Computed values

compound, theory, remark, reaction energy (each species adsorbed separately) [eV]
elementary step cyclo[C(CH2CH3)CH2CH2CH2CH]* → cyclo[C(CH2CH3)CH2CH2CHCH]* + H* on the Ru(10-15) surface, optB88-vdW//rev-vdW-DF2, not checked against measurements, -0.44